{"compound": "a bilayer of GaSe-type Ga2SSe (S-Ga-Ga-Se from the bottom) in AbbA CbbC stacking", "system": "sites lettered from the bottom, anions in capitals", "method": "HSE06-D3(BJ) on r2SCAN+rVV10 geometries", "remark": "not checked against measurements; sensitive to the layer spacing, which this method didn't relax", "energy referenced to the AbbA BaaB stacking configuration [meV per unit cell]": -1.47}
{"compound": "bilayer of GaSe-type Ga2SSe (Se-Ga-Ga-S from the bottom) on GaS with its upper layer shifted 5/12 of the cell's long diagonal from AbbA AccA stacking", "system": "sites lettered from the bottom, anions in capitals, strained to a common lattice, AbbA BaaB is at 1/3", "method": "r2SCAN+rVV10", "remark": "not checked against measurements", "energy referenced to the AbbA BaaB stacking configuration [meV per unit cell]": 7.21, "vertical distance between the nearest atomic planes of adjacent layers [Å]": 3.335, "electrostatic potential jump from the vacuum below to the vacuum above [mV]": -210.9}
{"compound": "bilayer of GaSe-type GaInS2 (S-Ga-In-S from the bottom) midway between AbbA BaaB and AbbA CbbC stacking", "system": "sites labeled bottom to top, uppercase for anions and lowercase for cations", "method": "optB86b-vdW", "remark": "not checked against measurements", "energy referenced to the AbbA BaaB stacking configuration [meV per unit cell]": 14.69, "vertical distance between the nearest atomic planes of adjacent layers [Å]": 3.155, "electrostatic potential jump from the vacuum below to the vacuum above [mV]": -668.3}
{"compound": "antiparallel bilayer of GaSe-type AlS on GaS midway between AbbA BaaB and AbbA CbbC stacking", "system": "stacking listed bottom to top, anions in uppercase, layers strained to a common in-plane lattice constant", "method": "HSE06-D3(BJ) on r2SCAN+rVV10 geometries", "remark": "not checked against measurements; sensitive to the layer spacing, which this method didn't relax", "energy referenced to the AbbA BaaB stacking configuration [meV per unit cell]": 16.55}
{"compound": "bilayer of GaSe-type GaInTe2 (Te-Ga-In-Te from the bottom) on GaSe-type GaInTe2 (Te-In-Ga-Te from the bottom) in AbbA AccA stacking", "system": "sites labeled bottom to top, uppercase for anions and lowercase for cations", "method": "rev-vdW-DF2", "remark": "not checked against measurements; sensitive to the choice of valence shells", "energy referenced to the AbbA BaaB stacking configuration [meV per unit cell]": 94.21, "vertical distance between the nearest atomic planes of adjacent layers [Å]": 4.217}